| formula | space group | functional | remark | bulk modulus [GPa] |
|---|---|---|---|---|
| ScCdAg2 | P4mm | SevenNet-0 (machine-learned potential) | doubtful: it relaxed to a cell whose proportions differ from the given one's by over 8% | 76 |